Within HSE06, a CuSn2As3(0 1 0) slab [No. 9] (6.2 Å film) is found to have a work function of 4.85 eV.
Within HSE06, ZrMo2O8 [No. 15] is found to have a formation enthalpy of -2.41 eV/atom.